First-principles data

Formula; Space group; System; Method; Remark; Result
Zr₃Ba₂O₈; C2/m; absolute temperature 600 K; r2SCAN meta-GGA; -; "phonon frequency below which 50% of the heat is carried 50 cm-1; phonon frequency below which 90% of the heat is carried 170 cm-1"
Li3LaAs2; P-3m1; at 600 K; r2SCAN meta-GGA; -; "κL,a 1.7 W/(m·K); κL,b 1.7 W/(m·K); phonon thermal conductivity parallel to c 1.5 W/(m·K)"
ZrCa₂Se₄; Pbam; -; r2SCAN and r2SCAN+rVV10; -; "electronic contribution to the dielectric constant 7.14; phonon contribution to the static permittivity 47.9; refractive index 2.67; n_max − n_min 0.284; R (below Eg) 0.207; αel 28.9 Å³ per formula unit"
spinel Cr₄FeLiO₈; -; absolute temperature 300 K; r2SCAN+U; -; "size of cubic forces relative to harmonic forces in per cent for classical thermal motion 15; percent of heat-carrying phonon scattering due to four-phonon processes 4; coherences' conductivity κC as a percentage of total lattice thermal conductivity 1"
Nb₂SbO₇F; Cmmm; -; r2SCAN meta-GGA; has imaginary modes; "electronic contribution to the dielectric constant 5.20; refractive index 2.28; n_max − n_min 0.454; R (below Eg) 0.152; αel 18.4 Å³ per formula unit; highest infrared-active longitudinal optical mode frequency 986 cm-1"
Ag2GeSiTe4; Fmm2; electrons; r2SCAN with spin–orbit coupling; The undoped crystal's own electrons and holes change the coefficient by 10 μV/K or more up to 10¹⁸ per cm³ at 300 K, up to 10¹⁹ at 600 K and up to 10¹⁹ at 900 K, and the second set's often at heavier doping and lower temperature too. Those values hang on the gap, and on giving electrons and holes the same relaxation time. r2SCAN usually makes a gap too narrow. HSE06 gives these bands a gap of 0.41 eV; "maximum S²σ/τ at room temperature 16 ×10¹⁰ W/(m K² s); maximum S²σ/τ at 600 K 49 ×10¹⁰ W/(m K² s); maximum S²σ/τ at 900 K 81 ×10¹⁰ W/(m K² s)"
PdErSb; F4̄3m; electrons in the conduction band; HSE06 hybrid DFT; -; "thermopower at 600 K for a doping level of 1e+18 cm⁻³ -38 uV/K; thermopower at 600 K for a doping level of 1e+19 cm⁻³ -419 uV/K; thermopower at 600 K for a doping level of 1e+20 cm⁻³ -260 uV/K; thermopower at 600 K for a doping level of 1e+21 cm⁻³ -88 uV/K"
GaSiS3; P-31m; at 600 K; r2SCAN+rVV10; -; "a-axis lattice thermal conductivity of a single 100 nm grain 1.9 W/(m·K); phonon thermal conductivity in the b direction inside one 100 nm grain 1.9 W/(m·K); lattice thermal conductivity along the c axis within a single 100 nm grain 0.57 W/(m·K)"